According to r2SCAN meta-GGA, CaCu4Zn (space group F-43m, cubic) has a 11 component of the elastic stiffness tensor in Voigt notation of 128 GPa, a 12 component of the elastic stiffness tensor in Voigt notation of 80.8 GPa and a 44 component of the elastic stiffness tensor in Voigt notation of 31.0 GPa.

According to r2SCAN+rVV10, C6H12O4 (space group P2/c, monoclinic) has an electron effective mass of 16.00 m₀.

At the r2SCAN+SOC level, C6H7BrO3 (space group P212121) shows a spin-orbit-induced spin splitting in the valence band of 0.00 meV and an energy separation of the spin-split conduction bands of 0.00 meV.

According to r2SCAN meta-GGA, SrAu2In5 (space group Immm, orthorhombic) has a lightness in the CIE L*a*b* color space of 87, an a* (CIELAB colour) of 1, a color parameter b* of 1 and a chroma C* of 1.

At the r2SCAN meta-GGA level, LiLa2CuO2S2 (space group P-4m2, tetragonal) shows a minimum La–O interatomic distance of 2.36 Å, a minimum Cu–S interatomic distance of 2.41 Å and a minimum Li–S interatomic distance of 2.41 Å.

At the r2SCAN meta-GGA level, Sm3Rh (space group Pnma) (remark: metallic, and in good metals electrons carry most of the heat) shows a B/G of 4.23, a speed of longitudinal sound waves of 2.86 km/s, a transverse elastic wave velocity vt of 1.21 km/s, a mean sound velocity vm of 1.37 km/s, a ΘD of 134 K and a minimum lattice thermal conductivity κ_min of 0.32 W/(m K).

According to r2SCAN meta-GGA, Y4PtIn3 (space group P4/mmm, tetragonal) has a volume-normalised absorption cross-section of a small spherical particle in water over 400–700 nm of 17 μm²/μm³ and a volume-normalised absorption cross-section of a small spherical particle in water over 700–1350 nm of 6.2 μm²/μm³.

At the r2SCAN meta-GGA level, Y6AuSe5 (space group C2/m, monoclinic) shows a N_4d(EF) of Y in states/(eV·Y atom) of 0.47, a N_5d(EF) of Au in states/(eV·Au atom) of 0.063 and a N_4p(EF) of Se in states/(eV·Se atom) of 0.060.